PtNi2CuGa4 (P4mm) was studied in DFT (r2SCAN), where its incompressibility equals 158 GPa.
HfMnIr2Co2Al2 (P-4m2) was studied in MACE-MPA-0 (machine-learned potential), where its incompressibility equals 196 GPa.
Within PET-OMat-S (machine-learned potential), Pd4Co3Sn2 (C2/m) is found to have an incompressibility of 142 GPa.
Within SevenNet-l3i5 (machine-learned potential), CoAgNi6 (P2/m) is found to have an incompressibility of 209 GPa.
NaSb3O4Br2 (Amm2) was studied in DFT (PBEsol), where its incompressibility equals 52 GPa.
Pt5Pd (P4/mmm) was studied in EAM (force field), where its incompressibility equals 276 GPa.
BaRu2BiP (I4mm) was studied in HSE12s, where its incompressibility equals 71 GPa.
Pb3Mg2Sn3S8 (Cm) was studied in PET-OMAD-S (machine-learned potential), where its incompressibility equals 60 GPa.
Within EAM (force field), PtPd3Ni4 (I4/mmm) is found to have an incompressibility of 170 GPa.
Within MACE-MPA-0 (machine-learned potential), La2PAs (P4/mmm) is found to have an incompressibility of 65 GPa.
Within PET-MAD-S 1.6 (machine-learned potential), TiW4 (I4/m) is found to have an incompressibility of 209 GPa.
Y4AlS3 (I4/mmm) (fixed Y4InS3 cell) was studied in hybrid DFT (HSE06), where its incompressibility equals 69 GPa.